crystal & symmetry & case & functional & remark & result \\
\hline
Ti2N & P42/mnm & P trapped at a vacancy of N, P next to 6 Ti, including the vacancy's formation, P taken from PH3 with release of H2, removed N referred to the pure element & PBEsol on rescaled r²SCAN geometries & not checked against measurements & heat of solution without zero-point correction 3.28 eV; solution energy with zero-point vibrational energy (ZPVE) evaluated at the r2SCAN level 3.13 eV \\
SiH$_4$* dissociation into SiH$_3$* and H* on Si-terminated TaSi$_2$(10$\bar{1}$2) with 6.5 preadsorbed I atoms per nm² & - & 1.53 nm² cell & r²SCAN+rVV10//rev-vdW-DF2 & not checked against measurements; the surface itself rearranges; an adsorbed state may be short-lived; the layer rearranges into a higher form than its reference, and a lower one may exist; the search may have missed a lower arrangement of the layer & reaction energy with each species adsorbed separately 0.80 eV \\